Computed values

| crystal | case | theory | remark | activation energy of diffusion [eV] |
|---|---|---|---|---|
| additional H atom in a-W2N | mean over cells, without zero-point energy | RPBE on rescaled r2SCAN geometries | not checked against measurements; the glass itself settled at a site, which makes this unsure; for H in metallic glasses such barriers are mostly above the measured ones; a learned potential made the glass | 1.05 |
| additional Cl atom in a-TaN | in one cell, at the highest saddle of the easiest endless path, with nearby atoms Ta 2.36, Ta 2.38, N 2.44, Ta 2.44, N 2.50, N 2.57, N 2.64, N 2.68, Ta 2.69 Å away, without zero-point energy | PBEsol on rescaled r2SCAN geometries | not checked against measurements; the glass itself settled at a site, which makes this unsure; the glass itself settled at a saddle, which makes this unsure; a most stable site has a host atom moved to another place, and a lower one may have been missed; for H in metallic glasses such barriers are mostly above the measured ones; a learned potential made the glass | 3.65 |
| additional N atom in a-Ti42Si8N50 | mean over cells, without zero-point energy | DFT (r2SCAN) | not checked against measurements; the glass itself settled at a site, which makes this unsure; a most stable site has a host atom moved to another place, and a lower one may have been missed; exchange with the host's own atoms wasn't searched, and may be easier; for H in metallic glasses such barriers are mostly above the measured ones; a learned potential made the glass | 3.35 |
| additional N atom in a-TiSi | in one cell, at the highest saddle of the easiest endless path, with nearby atoms Ti 1.93, Si 1.95, Si 2.01, Ti 2.02, Ti 2.04 Å away, without zero-point energy | DFT (r2SCAN) | not checked against measurements; a site's energy may be too low, if the glass itself settled; for H in metallic glasses such barriers are mostly above the measured ones; a learned potential made the glass | 2.11 |